Computed values

formula  symmetry  case  functional  computed electronic band gap [eV]  experimental value
LaTa<sub>3</sub>O<sub>9</sub>  #12  -  DFT-r2SCAN  2.82  LaTa3O9 (perovskite): band gap = 3.87 eV
VWS3Se  P3m1  -  SCAN  0.00  -
3C-silicon carbide  -  -  DFT-PBEsol  1.23  band gap = 2.4 eV (beta)
ZrNb<sub>3</sub>Al<sub>2</sub>C<sub>2</sub>  #156  at a pressure of 3 GPa  DFT (LDA)  0.00  -
Au<sub>2</sub>PtSn  #225  -  MS2  0.00  -
Fe2P-type MnFeP  -  -  SCAN  0.00  -
CdZn<sub>3</sub>S<sub>2</sub>Te<sub>2</sub>  #35  (010) plane strained biaxially by -1%  DFT-PBE  0.68  -
TiTaCoAl  #47  strained +1.12% in shear between [001] and [100]  DFT-PBE  0.00  -
BePtSe3  No. 63  under 4 GPa pressure  r²SCAN+rVV10  0.00  -
VMoS<sub>2</sub>Se<sub>2</sub>  #187  at a pressure of 3 GPa  DFT-PBE  0.00  -
YSeH  P-6m2  -  PBE0@PBE  2.96  -
ordered Mg<sub>0.5</sub>Cd<sub>0.5</sub>Te  #115  -  PBE0@PBE  2.94  -